4H-SiC (P63mc), Ge on Si's site, 4H polytype, hexagonal (h) Si site, neutral, 1e20 defects/cm³
functional: HSE06 (partly with r2SCAN force constants) + T-matrix and Boltzmann transport
remark: the same calculation in r2SCAN missed its lab check
mean phonon-defect scattering rate from the mass change alone (2 THz): 0.20 ns⁻¹
mean phonon-defect scattering rate from the mass change alone (3 THz): 1.3 ns⁻¹
mean phonon-defect scattering rate from the mass change alone (4 THz): 5.7 ns⁻¹
mean phonon-defect scattering rate from the mass change alone (6 THz): 100 ns⁻¹
mean phonon-defect scattering rate from the mass change alone (8 THz): 120 ns⁻¹
mean phonon-defect scattering rate from the mass change alone (12 THz): 56 ns⁻¹